[PET-OMat-S (machine-learned potential)] Al₃Ni₂Ta (No. 123) (remark: without LO-TO splitting): highest-frequency Γ mode without LO–TO splitting = 342 cm⁻¹
[TM] Mo₂Rh₃ (No. 139), cell parameters taken from Hf₂Rh₃: N(E) within ~0.2 eV of EF = 1.534 states/eV per atom
[HSE06+D3] SiH3F (P21/c): theoretical direct gap Eg,dir = 7.640 eV
[PBEsol] Cd₂InKS₄ (No. 121): density = 3.920 g/cc, mean NN distance = 2.545 angstrom, a-axis lattice constant = 6.473 angstrom, c-axis length = 10.25 angstrom, average K-site bond length (4 nearest neighbors) = 2.977 angstrom